DFT results

crystal; symmetry; system; theory; d_min(Li–F), q = +1 [Å]
alpha-AlF3; R-3c; interstitial Li; DD-RSH-CAM; 2.09